{"compound": "Zn3Zr2TiN6", "space_group": "C2/m, monoclinic", "method": "r2SCAN", "lowest optical phonon at the zone centre (negative if imaginary) [cm⁻¹]": -140.4}
{"compound": "Sr4As2BrI", "space_group": "R-3m, rhombohedral", "method": "r2SCAN", "lowest optical phonon at the zone centre (negative if imaginary) [cm⁻¹]": 34.64, "mean electronic relative permittivity": 5.185, "long-wavelength refractive index (mean over directions)": 2.277}